DFT results

Within transition-state theory on rev-vdW-DF2//r2SCAN+rVV10, the reaction aniline → NHPh* + H* (by N-H scission) on amorphous-like RuO2 layer on Ru(0001) with 3.8 surface OH per nm² (modelling Ru's native oxide) (1.57 nm² cell, gas at 10 Pa) (remark: this method missed its lab check on sticking probabilities; its electronic state is in doubt; one patch of a glass that a learned potential made; with estimated vibrations) is found to have a log10 of the rate constant of the reaction from the adsorbed state in s⁻¹ (250 °C) of 3.2. Within transition-state theory on optB88-vdW//r2SCAN+rVV10, the reaction [C4H7O2]* + Ru(EtCp)2 → EtCp* + [C4H7O2]Ru(EtCp)* (Ru(EtCp)2 = bis(ethylcyclopentadienyl)ruthenium) at a full inhibitor layer of butanoic acid (bound by nPrCOOH → C4H7O2* + ½ H2; 6.3 per nm²), less one molecule per cell, on clean (0001) facet of Ru (1.57 nm² cell, gas at 10 Pa) (remark: not checked against measurements; from a constrained structure, not a true saddle; with estimated vibrations) is found to have a log10 of the rate constant of the reaction from the adsorbed state in s⁻¹ (250 °C) of -59.7. The reaction [C2F3O2]* + Hf(NMe2)4 → NMe2* + [C2F3O2]Hf(NMe2)3 (Hf(NMe2)4 = tetrakis(dimethylamido)hafnium) at a full inhibitor layer of CF3COOH (bound by CF3COOH + NH2* → C2O2F3* + NH3; 3.4 per nm²) on amorphous Si3N4 with 4.3 NH2 and 4.3 NH per 100 Å² of surface (1.16 nm² cell, gas at 10 Pa) was studied in transition-state theory on HSE06-D3(BJ)//r2SCAN+rVV10 (remark: not checked against measurements; an unconfirmed saddle; its edge-sharing tetrahedra may be unusually reactive; one patch of a glass that a learned potential made; the slab has a lower form; with estimated vibrations), where its log10 of the rate constant of the reaction from the adsorbed state in s⁻¹ (250 °C) equals -18.6. The reaction C3H7Cl2Si* + H2O → C3H8Cl2OSi + H* at a full inhibitor layer of trichloro(propyl)silane (bound by Si(nPr)Cl3 + H* → SiC3H7Cl2* + HCl; 2.5 per nm²) on a-HfO2 with a surface OH coverage of 6.7 per nm² (1.19 nm² cell, gas at 10 Pa) was studied in transition-state theory on optB88-vdW//r2SCAN+rVV10 (remark: r2SCAN+rVV10 missed its lab check on layers' densities and losses; a higher saddle may lie on the way; a lower path may exist; one patch of a glass that a learned potential made; other bonds change too; with estimated vibrations), where its log10 of the rate constant of the reaction from the adsorbed state in s⁻¹ (250 °C) equals -2.9. The reaction BuSH → SH* + C4H9* (BuSH = butanethiol) on Co(0001) with 1 ML of H in fcc hollow sites (0.84 nm² cell, gas at 10 Pa) was studied in transition-state theory on optB88-vdW//r2SCAN+rVV10 (remark: r2SCAN+rVV10 missed its lab check on sticking probabilities; with estimated vibrations), where its log10 of the rate constant of the reaction from the adsorbed state in s⁻¹ (250 °C) equals -7.3. The reaction O-[C3H9Si]* + Ta(NMe2)5 → O-Ta(NMe2)4* + [C3H9Si]NMe2 (Ta(NMe2)5 = pentakis(dimethylamido)tantalum) at a full inhibitor layer of (dimethylamino)trimethylsilane (bound by SiMe3(NMe2) + H* → SiC3H9* + C2H7N; 2.8 per nm²) on a-SiO2 with a surface OH coverage of 4.1 per nm² (1.45 nm² cell, gas at 10 Pa) was studied in transition-state theory on ωB97M-V//r2SCAN+rVV10 (remark: not checked against measurements; from a constrained structure, not a true saddle; one patch of a glass that a learned potential made; the slab has a lower form; with estimated vibrations), where its log10 of the rate constant of the reaction from the adsorbed state in s⁻¹ (250 °C) equals -19.9. Within transition-state theory on optB88-vdW//r2SCAN+rVV10, the reaction Ru(EtCp)(NC4H4) → Ru(EtCp)* + NC4H4* (Ru(EtCp)(NC4H4) = (ethylcyclopentadienyl)(pyrrolyl)ruthenium) on bare C54-TiSi2(001) (1.57 nm² cell, gas at 10 Pa) (remark: r2SCAN+rVV10 missed its lab check on sticking probabilities; a higher saddle may lie on the way; the adsorbed molecule has a nearly broken bond; the slab has a lower form) is found to have a log10 of the rate constant of the reaction from the adsorbed state in s⁻¹ (250 °C) of 8.8. The reaction [C4H12NSi]* + Mo(MeCp)(CO)2(NO) → [C4H12NSi]Mo(MeCp)(CO)(NO)* + CO (Mo(MeCp)(CO)2(NO) = dicarbonyl(methylcyclopentadienyl)(nitrosyl)molybdenum) at a full inhibitor layer of bis(dimethylamino)dimethylsilane (bound by SiMe2(NMe2)2 + H* → SiC4H12N* + C2H7N; 1.8 per nm²), less one molecule per cell, on a-Al2O3 with a surface OH coverage of 7.2 per nm² (1.11 nm² cell, gas at 10 Pa) was studied in transition-state theory on HSE06-D3(BJ)//r2SCAN+rVV10 (remark: not checked against measurements; an unconfirmed saddle; one patch of a glass that a learned potential made; the slab has a lower form; with estimated vibrations), where its log10 of the rate constant of the reaction from the adsorbed state in s⁻¹ (250 °C) equals -8.6. Within transition-state theory on ωB97M-V//r2SCAN+rVV10, the reaction Si-H* + AsH3 → Si-AsH2* + H2 on Si(100)-2×1:H, with a single H on every dimer atom (1.18 nm² cell, gas at 10 Pa) (remark: r2SCAN+rVV10 missed its lab check on sticking probabilities; with estimated vibrations) is found to have a log10 of the rate constant of the reaction from the adsorbed state in s⁻¹ (250 °C) of -10.9. The reaction N-H* + Mo(MeCp)(CO)2(NO) → N-Mo(CO)2(NO)* + MeCpH (Mo(MeCp)(CO)2(NO) = dicarbonyl(methylcyclopentadienyl)(nitrosyl)molybdenum) on AlN(0001) with every outermost Al atom capped, 75% by NH2 and 25% by NH3 (1.00 nm² cell, gas at 10 Pa) was studied in transition-state theory on optB88-vdW//r2SCAN+rVV10 (remark: r2SCAN+rVV10 missed its lab check on sticking probabilities; a higher saddle may lie on the way; the polar slab has an unscreened field; with estimated vibrations), where its log10 of the rate constant of the reaction from the adsorbed state in s⁻¹ (250 °C) equals -14.5. Within transition-state theory on optB88-vdW//r2SCAN+rVV10, the reaction [S]* + HfCl4 → Cl* + [S]HfCl3* at a full inhibitor layer of benzenethiol (bound by PhSH → C6H5* + S* + ½ H2; 2.0 per nm²) on clean (110) facet of W (1.48 nm² cell, gas at 10 Pa) (remark: not checked against measurements; with estimated vibrations) is found to have a log10 of the rate constant of the reaction from the adsorbed state in s⁻¹ (250 °C) of 10.3. Within transition-state theory on optB88-vdW//r2SCAN+rVV10, the reaction MoCl5 → MoCl4* + Cl* at a full inhibitor layer of bis(dimethylamino)dimethylsilane (bound by SiMe2(NMe2)2 + H* → SiC4H12N* + C2H7N; 2.0 per nm²), less one molecule per cell, on a-TiO2 with a surface OH coverage of 4.1 per nm² (1.46 nm² cell, gas at 10 Pa) (remark: not checked against measurements; from a constrained structure, not a true saddle; one patch of a glass that a learned potential made; with estimated vibrations) is found to have a log10 of the rate constant of the reaction from the adsorbed state in s⁻¹ (400 °C) of 8.7. Within transition-state theory on ωB97M-V//r2SCAN+rVV10, the reaction Si-H* + PH3 → Si-PH2* + H2 on Si0.5Ge0.5(100)-(2×1) with the dangling bond of each dimer atom saturated by one H (1.22 nm² cell, gas at 10 Pa) (remark: r2SCAN+rVV10 missed its lab check on sticking probabilities; one random arrangement of the alloy; with estimated vibrations) is found to have a log10 of the rate constant of the reaction from the adsorbed state in s⁻¹ (250 °C) of -13.1. Within transition-state theory on rev-vdW-DF2//r2SCAN+rVV10, the reaction [C4H8O]H* + HfCl4 → [C4H8O]HfCl3* + HCl at a full inhibitor layer of butanal (bound by butanal + H* → C4H9O*; 3.0 per nm²), less one molecule per cell, on hydroxylated monoclinic ZrO2(-111), with 4.5 bridging OH per nm² (1.33 nm² cell, gas at 10 Pa) (remark: not checked against measurements; an unconfirmed saddle; with estimated vibrations) is found to have a log10 of the rate constant of the reaction from the adsorbed state in s⁻¹ (250 °C) of -8.4. Within transition-state theory on rev-vdW-DF2//r2SCAN+rVV10, the reaction Zr(NMe2)4 → Zr(NMe2)3* + NMe2* (Zr(NMe2)4 = tetrakis(dimethylamido)zirconium) on clean (111) facet of Cu (0.88 nm² cell, gas at 10 Pa) (remark: this method missed its lab check on sticking probabilities; crowded by its periodic images) is found to have a log10 of the rate constant of the reaction from the adsorbed state in s⁻¹ (250 °C) of 7.1. The reaction [C4H12NSi]* + Mo(NMe2)4 → NMe2* + [C4H12NSi]Mo(NMe2)3* (Mo(NMe2)4 = tetrakis(dimethylamido)molybdenum) at a full inhibitor layer of bis(dimethylamino)dimethylsilane (bound by SiMe2(NMe2)2 → SiC4H12N* + C2H6N*; 1.1 per nm²), less one molecule per cell, on pristine TiN(100) (1.78 nm² cell, gas at 10 Pa) was studied in transition-state theory on rev-vdW-DF2//r2SCAN+rVV10 (remark: not checked against measurements; from a constrained structure, not a true saddle; with estimated vibrations), where its log10 of the rate constant of the reaction from the adsorbed state in s⁻¹ (250 °C) equals -42.7. Within transition-state theory on optB88-vdW//r2SCAN+rVV10, the reaction [C4H7O]* + Ru(tmm)(CO)3 → [C4H7O]Ru(tmm)(CO)2* + CO (Ru(tmm)(CO)3 = tricarbonyl(trimethylenemethane)ruthenium) at a full inhibitor layer of butanal (bound by butanal → C4H7O* + ½ H2; 5.9 per nm²), less one molecule per cell, on clean (110) facet of Mo (1.54 nm² cell, gas at 10 Pa) (remark: not checked against measurements; from a constrained structure, not a true saddle; with estimated vibrations) is found to have a log10 of the rate constant of the reaction from the adsorbed state in s⁻¹ (250 °C) of -12.9. Within transition-state theory on rev-vdW-DF2//r2SCAN+rVV10, the reaction MoO2Cl2 → MoO2Cl* + Cl* at a full inhibitor layer of butanethiol (bound by BuSH + OH* → C4H9S* + H2O; 5.2 per nm²) on a-InGaZnO4 with a surface OH coverage of 6.9 per nm² (1.16 nm² cell, gas at 10 Pa) (remark: not checked against measurements; an unconfirmed saddle; one patch of a glass that a learned potential made; the slab has a lower form; with estimated vibrations) is found to have a log10 of the rate constant of the reaction from the adsorbed state in s⁻¹ (400 °C) of 6.3.